Si5C (P2/m), neutral He interstitial, 24-atom cell, C-rich by PET-OMat-S (machine-learned potential) -> ΔEf 1.10 eV
Y4CuIn (P21/m), (010) surface, 13.9 Å film by DFT (PBEsol) -> surface energy γ 1.16 J m-2
Ga2Zn3Ag2 (001) surface (C2/m), 19.6-Å-thick slab by hybrid DFT (HSE06) -> theoretical band gap 0.00 eV
Ga3S4 (C2/m) by BEEF-vdW -> atomic volume 20.0 Å^3/atom
CsLiHgSe2 (I-4m2) by N12 -> B0 22 GPa
Al9Ga15Se12P2S10 (Cm), near configuration by HSE06+D3(BJ) -> theoretical max. energy gap near EF 1.368 eV, theoretical energy of the lowest unoccupied state relative to the highest occupied state 1.368 eV
In3NiMg3Ge2 (10-10) surface (P-62m), 18.8-Å-thick slab by r2SCAN+rVV10 -> electronic density of states near the Fermi level (within about 0.2 eV) 0.279 states/eV per atom
W2TaS3Se3 (Cm) by PET-MAD-S 1.6 (machine-learned potential) (remark: doubtful: it includes the strain energy of another functional's geometry) -> formation energy -0.88 eV per atom